| Crystal | Space group | Theory | Remark | Hole mass (harmonic mean over directions) [m_e] |
|---|---|---|---|---|
| F6K3NaRb2 | C2 | PBEsol | doubtful | 4.915 |
| AlPS3Se | P1 | r2SCAN | doubtful | 1.009 |